Task: estimate the r2SCAN+rVV10 result for an isolated slab with 5 metal-atom layers built from bulk P42/nmc HfO2 in the (101) orientation (Miller indices referred to a 3.6 × 3.6 × 5.2 Å cell, 1 H2O adsorbed per 45 Å² surface cell on each side) (remark: not checked against measurements).
Answer: relative change in interlayer spacing from the bulk value for cation layers 1 and 2 (layer 1 at the surface, mean of the two faces) -0.6 % and relative change in interlayer spacing from the bulk value for cation layers 2 and 3 (layer 1 at the surface, mean of the two faces) -0.1 %